Calculated properties

## amorphous SiO2 film surface with an areal OH density of 4.1/nm², reaction Ru(chd)(CO)3 → Ru(chd)(CO)2* + CO (Ru(chd)(CO)3 = tricarbonyl(1,3-cyclohexadiene)ruthenium) at a full inhibitor layer of trimethoxy(propyl)silane (bound by Si(nPr)(OMe)3 + H* → SiC5H13O2* + CH4O; 2.8 per nm²), 1.45 nm² cell, gas at 10 Pa
transition-state theory on HSE06-D3(BJ)//r²SCAN+rVV10 results
remark: not checked against measurements; from a constrained structure, not a true saddle; one patch of a glass that a learned potential made; the slab has a lower form; with estimated vibrations
log10 of the forward rate constant from the adsorbed state (s⁻¹) at 250 °C: -28.4

## amorphous HfO2 film surface with an areal OH density of 6.7/nm², reaction O-H* + Hf(MeCp)2Me2 → O-Hf(MeCp)Me2* + MeCpH (Hf(MeCp)2Me2 = dimethylbis(methylcyclopentadienyl)hafnium) at a full inhibitor layer of (dimethylamino)trimethylsilane (bound by SiMe3(NMe2) + H* → SiC3H9* + C2H7N; 2.5 per nm²), less one molecule per cell,, 1.19 nm² cell, gas at 10 Pa
transition-state theory on rev-vdW-DF2//r²SCAN+rVV10 results
remark: not checked against measurements; one patch of a glass that a learned potential made; with estimated vibrations
log10 of the forward rate constant from the adsorbed state (s⁻¹) at 250 °C: -13.5

## Mo(110) (clean surface), reaction [C4H9O3P]H* + MoO2Cl2 → [C4H9O3P]MoO2Cl* + HCl at a full inhibitor layer of butylphosphonic acid (bound by BuPO3H2 → PC4H10O3* + ½ H2; 5.9 per nm²), less one molecule per cell,, 1.54 nm² cell, gas at 10 Pa
transition-state theory on rev-vdW-DF2//r²SCAN+rVV10 results
remark: not checked against measurements; from a constrained structure, not a true saddle; the adsorbed precursor is ionized, so this holds only at about one per cell; the reference layer relaxed to a lower form; with estimated vibrations
log10 of the forward rate constant from the adsorbed state (s⁻¹) at 400 °C: -6.3

## clean TiN(100) surface, reaction [CH3O]* + Ru(dmbd)(CO)3 → [CH3O]Ru(dmbd)(CO)2* + CO (Ru(dmbd)(CO)3 = tricarbonyl(2,3-dimethylbutadiene)ruthenium) at a full inhibitor layer of trimethoxy(propyl)silane (bound by Si(nPr)(OMe)3 → SiC5H13O2* + CH3O*; 1.7 per nm²), less one molecule per cell,, 1.78 nm² cell, gas at 10 Pa
transition-state theory on rev-vdW-DF2//r²SCAN+rVV10 results
remark: not checked against measurements; from a constrained structure, not a true saddle; its electronic state is in doubt; the constraint may raise the top; with estimated vibrations
log10 of the forward rate constant from the adsorbed state (s⁻¹) at 250 °C: -10.7

## amorphous Al2O3 with 7.2 OH per nm², reaction Mo(CO)6 → Mo(CO)5* + CO at a full inhibitor layer of isopropanol (bound by iPrOH + OH* → C3H7O* + H2O; 3.6 per nm²), 1.11 nm² cell, gas at 10 Pa
transition-state theory on HSE06-D3(BJ)//r²SCAN+rVV10 results
remark: not checked against measurements; a surface atom is drawn up, over an unknown barrier; from a constrained structure, not a true saddle; one patch of a glass that a learned potential made; the slab has a lower form; with estimated vibrations
log10 of the forward rate constant from the adsorbed state (s⁻¹) at 250 °C: -33.2

## Ru(0001) (clean surface), reaction Hf(OtBu)4 → Hf(OtBu)3* + OtBu* (Hf(OtBu)4 = tetrakis(tert-butoxo)hafnium) at a full inhibitor layer of acetic acid (bound by AcOH → C2H3O2* + ½ H2; 7.6 per nm²), 1.57 nm² cell, gas at 10 Pa
transition-state theory on rev-vdW-DF2//r²SCAN+rVV10 results
remark: not checked against measurements; a surface atom is drawn up, over an unknown barrier; from a constrained structure, not a true saddle; the inhibitors move aside, over an unknown barrier; with estimated vibrations
log10 of the forward rate constant from the adsorbed state (s⁻¹) at 250 °C: -62.0

## beta-Si3N4 (0001) with 6.0 OH and 6.0 NH groups per nm², reaction aniline → NHPh* + H* (by N-H scission, opening one of the surface's Si-N bonds), 1.50 nm² cell, gas at 10 Pa
transition-state theory on rev-vdW-DF2//r²SCAN+rVV10 results
remark: this method missed its lab check on sticking probabilities; the slab has a lower form; with estimated vibrations
log10 of the forward rate constant from the adsorbed state (s⁻¹) at 250 °C: -14.1

## amorphous Ta2O5 film surface with an areal OH density of 4.7/nm², reaction Hf(NMe2)4 → Hf(NMe2)3* + NMe2* (Hf(NMe2)4 = tetrakis(dimethylamido)hafnium), 1.27 nm² cell, gas at 10 Pa
transition-state theory on HSE06-D3(BJ)//r²SCAN+rVV10 results
remark: r2SCAN+rVV10 missed its lab check on sticking probabilities; crowded by its periodic images; one patch of a glass that a learned potential made; the slab has a lower form; with estimated vibrations
log10 of the forward rate constant from the adsorbed state (s⁻¹) at 250 °C: 9.1

## W(110) (clean surface), reaction MoO2Cl2 → MoO2Cl* + Cl* at a full inhibitor layer of butanal (bound by butanal → C4H7O* + ½ H2; 4.0 per nm²), less one molecule per cell,, 1.48 nm² cell, gas at 10 Pa
transition-state theory on rev-vdW-DF2//r²SCAN+rVV10 results
remark: not checked against measurements; an unconfirmed saddle; with estimated vibrations
log10 of the forward rate constant from the adsorbed state (s⁻¹) at 400 °C: 12.0

## Cl-passivated Si(100)-2×1 with each dimer atom bonded to one Cl, reaction GeH4 → GeH3* + H* (opening one of the surface's Si-Si bonds), 1.18 nm² cell, gas at 10 Pa
transition-state theory on rev-vdW-DF2//r²SCAN+rVV10 results
remark: this method missed its lab check on sticking probabilities; an approximate top, which may be no true saddle
log10 of the forward rate constant from the adsorbed state (s⁻¹) at 250 °C: -7.4

## amorphous TiO2 film surface with an areal OH density of 4.1/nm², reaction Ru(tmm)(CO)3 → Ru(tmm)(CO)2* + CO (Ru(tmm)(CO)3 = tricarbonyl(trimethylenemethane)ruthenium) at a full inhibitor layer of acetylacetone (enol) (bound by Hacac + OH* → C5H7O2* + H2O; 2.0 per nm²), 1.46 nm² cell, gas at 10 Pa
transition-state theory on optB88-vdW//r²SCAN+rVV10 results
remark: not checked against measurements; an unconfirmed saddle; one patch of a glass that a learned potential made; with estimated vibrations
log10 of the forward rate constant from the adsorbed state (s⁻¹) at 250 °C: -6.3

## Cu2O(100) with 5.6×10¹⁴ cm⁻² bridging OH (copper native oxide model), reaction [C6H6N]* + Hf(NMe2)4 → NMe2* + [C6H6N]Hf(NMe2)3 (Hf(NMe2)4 = tetrakis(dimethylamido)hafnium) at a full inhibitor layer of aniline (bound by aniline + OH* → C6H6N* + H2O; 4.2 per nm²), less one molecule per cell,, 1.43 nm² cell, gas at 10 Pa
transition-state theory on HSE06-D3(BJ)//r²SCAN+rVV10 results
remark: not checked against measurements; a higher saddle may lie on the way; an unconfirmed saddle; with estimated vibrations
log10 of the forward rate constant from the adsorbed state (s⁻¹) at 250 °C: -19.2

## Cu(111) (clean surface), reaction HfCp(NMe2)3 → Hf(C5H5)(NMe2)2* + NMe2* (HfCp(NMe2)3 = (cyclopentadienyl)tris(dimethylamido)hafnium) at a full inhibitor layer of acetylacetone (enol) (bound by Hacac → C5H7O2* + ½ H2; 2.7 per nm²), 1.48 nm² cell, gas at 10 Pa
transition-state theory on optB88-vdW//r²SCAN+rVV10 results
remark: not checked against measurements; a structure isn't fully relaxed; from a constrained structure, not a true saddle; the inhibitors move aside, over an unknown barrier; with estimated vibrations
log10 of the forward rate constant from the adsorbed state (s⁻¹) at 250 °C: -13.2